Calculated properties

1. hydroxyl-terminated α-Al<sub>2</sub>O<sub>3</sub>(0001) at a bridging OH coverage of 15.3 nm⁻², Cl atom (in Cl2OV; bonded to V; accepting an H bond from O; Cl-V 2.24 Å) of the adsorbed product of the step O-H* + VOCl3 → O-VOCl2* + HCl, coverage 0.73 per nm²: HSE06 ΔSCF on r²SCAN+rVV10 geometries (remark: not checked against measurements; the product may have lower forms) core-level Cl 2p3/2 binding-energy shift (relative to Cl bonded to V in gaseous VOCl3) -3.61 eV
2. Si<sub>2</sub>Cl<sub>6</sub>/ScSi(010) (Sc/Si-terminated, axis convention c < a < b): rev-vdW-DF2 (remark: this method missed its lab check; some starts fell apart, so it may be short-lived) adsorption energy (negative if bound) -3.79 eV, formation energy (against HCl(g), SiH4(g) and H2(g)) -8.53 eV
3. reaction intermediate of RuCl4 + AlI3 → RuCl3I + AlClI2 (ligand exchange, gas phase), singlet, with both the old and the new bonds: ωB97X-D3(BJ) (remark: spin-contaminated) Ru-Cl distance (bond that the reaction breaks) 2.52 Å, Ru-Cl Mayer bond order (bond that the reaction breaks) 0.48, Al-I distance (bond that the reaction breaks) 2.66 Å, Al-I Mayer bond order (bond that the reaction breaks) 0.55, Ru-I distance (bond that the reaction forms) 2.51 Å, Ru-I Mayer bond order (bond that the reaction forms) 1.02
4. Al(N(CH3)3) adsorbed on Al-terminated D023-ZrAl3(110): RPBE//rev-vdW-DF2 (remark: the same calculation in rev-vdW-DF2 missed its lab check) formation energy (against Al(s), CH4(g), NH3(g) and H2(g)) 2.95 eV
5. SiO<sub>2</sub>-covered Si(110), added F atom (bonded to 1 Si at 1.57 Å; 4.8 Å into the amorphous SiO2 from the interface) at a Si dangling bond (backed by three O) with added F (charge 0; 4.6 Å into the amorphous SiO2 from the interface) in a stack: r²SCAN ΔSCF on HSE06 geometries (remark: atoms' shifts narrowly missed their lab check; one small model of the interface) core-level F 1s binding energy (from the valence band maximum of Si, calibrated to one measured line) 686.44 eV
6. Zr–N hydrolysis step in wet etching of surface-oxidized zirconium nitride by pure water (Zr(OH)<sub>3</sub>-NH<sub>2</sub> cluster), 3 further explicit waters, in pure water, hydrolysis: LC-ωPBE-D3(BJ)/SMD//B3LYP-D4 (remark: this method missed its lab check; includes the metal's uptake of water; the metal may hold too few waters) Gibbs energy of the product complex relative to the separated reactants (25 °C) -90.1 kJ/mol
7. wurtzite AlN [P63mc], Si on Al's site next to Ti on Al's site, charge 0, C1 symmetry, atom: the defect's Si, with 4 N as neighbours: RPBE at r²SCAN's lattice single-atom (Einstein) wavenumber (stiffest axis, with all other atoms held) 584 cm-1
8. W substituting for Ru at the Σ9 (221)[1-10] symmetric tilt grain boundary in CsCl-type RuAl, substituting on the most open Ru site, one solute atom per 0.80 nm²: r²SCAN (remark: not checked against measurements) segregation energy from a substitutional site in bulk RuAl (negative if bound) 0.44 eV
9. low-density amorphous InGaZnO<sub>4</sub> (5.53 g/cm³), O atom (neighbours Ga at 1.84 Å (which has 3 O), Ga at 1.84 Å (4 O), Zn at 2.04 Å (5 O); 2.45 Å from the defect) at an O vacancy with one H 2.3 Å away (charge 0; as H on metal; the missing O was bonded to 1 Ga and 2 Zn; the metals nearest to the vacant site are Ga at 1.6 Å, Zn at 2.0 Å, Zn at 2.7 Å, Ga at 3.0 Å and Ga at 3.7 Å): LAK on r²SCAN geometries (remark: a learned potential made the glass; the structure isn't a minimum in HSE06; it may ionize in a larger cell; this form is never the stable one in HSE06) net s spin on the atom (in its PAW sphere) 0.005 electrons, net p spin on the atom (in its PAW sphere) 0.047 electrons
10. amorphous Ga-Zn oxide (Ga:Zn = 1:5), O atom (bonded to 1 Ga and 3 Zn; 3.65 Å from the defect) at interstitial H (charge +1; as a hydroxyl; nearest metals Zn at 2.4 Å, Zn at 2.6 Å, Zn at 3.1 Å, Ga at 3.1 Å and Zn at 3.1 Å): HSE06 on r²SCAN geometries (remark: such values missed their lab check; a learned potential made the glass) quadrupole coupling C_Q of ¹⁷O 1.93 MHz
11. F⁻-induced Ge-H bond rupture in the Ge(SiH<sub>3</sub>)<sub>3</sub>-H cluster of SiGe, with NH<sub>4</sub>⁺, in water, 3 further explicit waters, etchant at 1 mol/L, its parts already together, direct path with no adduct: ωB97M-V/SMD//B3LYP-D4 (remark: this method missed its lab check) Gibbs energy of the reactant complex relative to the separated reactants (25 °C) 27.8 kJ/mol, Gibbs energy of the transition state relative to the separated reactants (Ge-F forms, Ge-H breaks and H transfer, 25 °C) 152.4 kJ/mol, Gibbs energy of the product complex relative to the separated reactants (25 °C) 61.5 kJ/mol
12. cyclo[C(CO)CCHCHCH]* fragmentation to cyclo[CCCHCHCH]* + CO* on the (111) surface of platinum: RPBE//rev-vdW-DF2 (remark: not checked against measurements) reaction energy (each species adsorbed separately) -0.06 eV
13. NbAl<sub>3</sub> intermetallic [#139], D022 structure, under a constant hydrostatic pressure of 4 GPa, in tension along [001], other stresses relaxed, stress and strain counted from the hydrostatic state: r²SCAN (remark: not checked against measurements; approximate; only a few wavevectors were tested) true stress at the first instability (by a soft phonon) 33.5 GPa, engineering tensile strain at the first instability 17.1 %
14. amorphous SiO2 with 4.1 OH per nm², reaction O-H* + O-InEt2* → (O)2InEt* + C2H6 (later ligand exchange; following O-H* + InEt3 → O-InEt2* + C2H6; the grafted In is bonded to one O and one OH of the surface), 1.45 nm² cell: HSE06-D3(BJ)//r²SCAN+rVV10 with a ωB97M-V cluster correction (remark: r2SCAN+rVV10 missed its lab check on barriers; one patch of a glass that a learned potential made) activation barrier 1.41 eV, reverse barrier (from the adsorbed products) 1.63 eV
15. the transition state of the gas-phase ligand exchange SiHI2CH2CH3 + Zn(C2H5)2 → SiI2(CH2CH3)2 + ZnH(C2H5), singlet path: ωB97X-D3(BJ) magnitude of the imaginary frequency 114 cm-1, Si-Zn distance (additional bond between the two reactants) 2.51 Å, Si-Zn Mayer bond order (additional bond between the two reactants) 0.31, total Hirshfeld charge on the first reactant's atoms -0.20 e
16. parallel bilayer of GaSe-type AlSe on SnS<sub>2</sub> in AbC AbbA stacking, sites lettered from the bottom, anions in capitals, strained to a common lattice: HSE06 on r²SCAN+rVV10 geometries (remark: not checked against measurements) calculated band gap 1.38 eV
17. ordered Ga<sub>0.5</sub>Al<sub>0.5</sub>Sb [#115], bismuth-on-gallium substitution, an ordered alloy: r²SCAN+rVV10 with HSE06 band edges lowest stable charge 0.00 e
18. the aqueous conversion of [Pb(C6H4O7)(H2O)]²⁻ (distorted seesaw, singlet, ligand bound by 1 alcohol O and 2 carboxyl O) to [Pb(C6H4O7)]²⁻ (trigonal pyramidal, singlet, ligand bound by 1 alcohol O and 2 carboxyl O), balanced by liquid water; ligand, in any protonation state: citrate: r²SCAN-D4/SMD//B3LYP-D4 with no outer waters (remark: not checked against measurements) standard Gibbs energy change at 25 °C 1.0 kJ/mol
19. Ga-Zn-O in the amorphous phase (Ga:Zn at. ratio 1:1), O atom (bonded to 2 Ga and 1 Zn; 2.62 Å from the defect) at interstitial H (charge -1; as a hydroxyl; nearest metals Zn at 2.5 Å, Zn at 2.6 Å, Zn at 3.0 Å, Ga at 3.0 Å and Zn at 3.2 Å): HSE06 on r²SCAN geometries (remark: such values missed their lab check; a learned potential made the glass; metals trap two of the electrons) quadrupole coupling C_Q of ¹⁷O 5.46 MHz
20. free-standing single layer of 1T-SnSe<sub>2</sub> with one adsorbed potassium atom: r²SCAN+rVV10 (remark: depends on the cell's size; not checked against measurements) formation energy when neutral (from bcc K) -2.09 eV
21. H_O (one H on an O site) in amorphous Al-Sn-Zn oxide with Al:Sn:Zn = 1:2:4, charge -1, with H bonded to Zn at 1.76 Å, Sn at 1.89 Å, and 2.53 Å from the nearest O: r²SCAN (remark: a learned potential made the glass; this method's wavenumbers just missed their lab check) highest harmonic wavenumber of H 1300 cm-1, Bader charge of H -0.45 e
22. the gas-phase dissociative ionization e⁻ + Sc(OEt)3 → Sc(OEt)2 + OEt⁺ (rearranged) + 2 e⁻: B2GP-PLYP-D3(BJ)//ωB97X-D3(BJ) (remark: not checked against measurements) thermochemical threshold energy at 0 K 11.22 eV
23. excess carbon atom in a-Ru<sub>37</sub>Ta<sub>37</sub>N<sub>26</sub>, in one cell, at the most stable site, with nearby atoms Ru 2.04, Ta 2.15, Ru 2.17, Ta 2.18, Ta 2.20, Ta 2.29 Å away, without zero-point energy: PBEsol on rescaled r²SCAN geometries (remark: not checked against measurements; a learned potential made the glass) solution energy at the most stable site (per atom, from diamond) -0.34 eV
24. m-ZrO<sub>2</sub>, iridium-on-zirconium substitution, charge -3, atom: O with 1 Ir at 2.07 Å and 3 Zr at 2.11 to 2.25 Å, 2.1 Å from the defect: r²SCAN Bader charge of O (ground state) -1.25 e, change in the Bader charge of O (from the perfect crystal) 0.11 e